Calculated properties

rev-vdW-DF2 run on YGa in Cmcm finished: density of states within about 0.2 eV of the Fermi level = 0.852 states/eV per atom, mean Fermi velocity = 2.862 10⁵ m/s
HSE06 run on ordered ZnTe0.5Se0.5 in Cm finished: computed band gap = 2.03 eV; vs observed: ZnTe0.5Se0.5 (alloy, F-43m): band gap 2.12 eV
HSE06 run on MgAl2Se4 in I-42m finished: computed smallest direct gap = 3.167 eV
HSE06 run on Mg3HgO4 in P3m1 finished: computed smallest direct gap = 1.339 eV